{"formula": "formation of the ZrCl2(NCO)⁺/Cl⁻ ion pair in electron collisions with free ZrCl3(NCO) molecules", "xc": "PBE0-D3(BJ)//ωB97X-D3(BJ)", "remark": "not checked against measurements", "thermochemical threshold energy at 0 K [eV]": 8.98}
{"formula": "the gas-phase dissociative electron attachment e⁻ + SnCp → Sn + Cp⁻", "xc": "r2SCAN-D4//ωB97X-D3(BJ)", "remark": "not checked against measurements; an atom's spin-orbit lowering may be too small", "thermochemical threshold energy at 0 K [eV]": 0.66}
{"formula": "formation of the ReOCl⁺/Cl⁻ ion pair in electron collisions with free ReOCl2 molecules", "xc": "r2SCAN-D4//ωB97X-D3(BJ)", "remark": "not checked against measurements", "thermochemical threshold energy at 0 K [eV]": 9.70}
{"formula": "NF2⁻ production from N2F4 by gas-phase dissociative attachment (neutral fragment NF2)", "case": "parent molecule: tetrafluorohydrazine", "xc": "CCSD(T)//ωB97X-D3(BJ)", "remark": "not checked against measurements", "thermochemical threshold energy at 0 K [eV]": -0.23}
{"formula": "gas-phase negative ion formation via e⁻ + AsO2 → AsO + O⁻", "xc": "B2GP-PLYP-D3(BJ)//ωB97X-D3(BJ)", "remark": "not checked against measurements", "thermochemical threshold energy at 0 K [eV]": 2.19}
{"formula": "gas-phase negative ion formation via e⁻ + SnH2(NH2) → SnH(NH2) + H⁻", "xc": "ωB97M-V//ωB97X-D3(BJ)", "remark": "not checked against measurements", "thermochemical threshold energy at 0 K [eV]": 0.73}
{"formula": "the gas-phase ion-pair formation e⁻ + AlCl2(NHMe) → AlCl2⁻ + NHMe⁺ (rearranged) + e⁻", "xc": "CCSD(T)//ωB97X-D3(BJ)", "remark": "not checked against measurements", "thermochemical threshold energy at 0 K [eV]": 7.93}
{"formula": "formation of the CI⁺/H⁻ ion pair in electron collisions with free CHI molecules", "xc": "ωB97M-V//ωB97X-D3(BJ)", "remark": "not checked against measurements; a ground state's spin is unsure", "thermochemical threshold energy at 0 K [eV]": 11.30}
{"formula": "gas-phase dissociative ionization e⁻ + HfCl2(NEt2) → HfCl2⁺ + NEt2 + 2 e⁻", "xc": "PBE0-D3(BJ)//ωB97X-D3(BJ)", "remark": "not checked against measurements", "thermochemical threshold energy at 0 K [eV]": 11.48}
{"formula": "gas-phase dissociative attachment (e + IrO(OH)2 → OH + IrO(OH)⁻)", "xc": "CCSD(T)//ωB97X-D3(BJ)", "remark": "not checked against measurements", "thermochemical threshold energy at 0 K [eV]": 0.87}
{"formula": "the gas-phase dissociative ionization e⁻ + PBr2 → PBr⁺ + Br + 2 e⁻", "xc": "PBE0-D3(BJ)//ωB97X-D3(BJ)", "remark": "not checked against measurements", "thermochemical threshold energy at 0 K [eV]": 11.81}
{"formula": "gas-phase electron-impact dissociative ionization CrF + e⁻ → Cr⁺ + F + 2e⁻", "xc": "ωB97M-V//ωB97X-D3(BJ)", "remark": "not checked against measurements", "thermochemical threshold energy at 0 K [eV]": 11.74}
{"formula": "formation of the AlBr⁺/H⁻ ion pair in electron collisions with free AlHBr molecules", "xc": "ωB97M-V//ωB97X-D3(BJ)", "remark": "not checked against measurements", "thermochemical threshold energy at 0 K [eV]": 9.69}
{"formula": "the gas-phase dissociative ionization e⁻ + CF3CH=CHCF3 → CF3CHCH⁺ + CF3 + 2 e⁻", "case": "parent molecule: (E)-1,1,1,4,4,4-hexafluoro-2-butene", "xc": "ωB97M-V//ωB97X-D3(BJ)", "thermochemical threshold energy at 0 K [eV]": 13.85}
{"formula": "the gas-phase dissociative electron attachment e⁻ + BClBr → BBr⁻ + Cl", "xc": "ωB97M-V//ωB97X-D3(BJ)", "remark": "not checked against measurements", "thermochemical threshold energy at 0 K [eV]": 3.35}
{"formula": "the gas-phase dissociative electron attachment e⁻ + SbHMe2 → SbMe2 + H⁻", "xc": "B2GP-PLYP-D3(BJ)//ωB97X-D3(BJ)", "remark": "not checked against measurements", "thermochemical threshold energy at 0 K [eV]": 2.21}